Computed values

| Compound | Space group | System | Theory | Adsorption energy of F by a learned potential, on a structure that it relaxed and DFT didn't [eV] |
|---|---|---|---|---|
| AuFe2(110) slab | I4/mmm | slab: large | learned potential, on a structure that it relaxed and DFT didn't | -0.90 |
| HfMgO3(0001) slab | R-3 | - | learned potential, on a structure that it relaxed and DFT didn't | 2.17 |